- Ni₃ZnSi₅ (space group #15): r2SCAN EFG Vzz (Zn) -0.49 ×10²¹ V/m², EFG asymmetry parameter η at the Zn site 0.83, magnitude of the Zn quadrupole coupling constant 1.45 MHz, highest nuclear quadrupole resonance frequency of zinc 0.394 MHz